Simulation summary

crystal  system  method  remark  O–H bond length in charge state +2 [Å]  harmonic O-H stretch frequency at charge +2 [cm⁻¹]  anharmonic O–H stretch-mode frequency at charge state +2 [cm⁻¹]  harmonic O-D stretch wavenumber at charge state +2 [cm⁻¹]  O-D stretch frequency including anharmonicity, defect charge +2 [cm⁻¹]
V_O carrying 2 extra H atoms near the amorphous SiO$_2$/orthorhombic HfO$_2$(100) interface  in orthorhombic HfO$_2$, 0.7 Å from interface 1  r2SCAN meta-GGA  one site in one model; this method missed its lab check  0.964  3771  3596  2745  2652